compound; symmetry; theory; result
TiWAl; P63/mmc, #194; PET-MAD-S 1.6 (machine-learned potential); formation energy -0.23 eV/atom
GeMoO4; I41md, #109; TASK; "density of states N(E) averaged over approximately EF ± 0.4 eV 0.150 states/eV per atom; spin polarization near the Fermi level 100 %; largest local spin magnetic moment μ_spin 1.904 Bohr magnetons"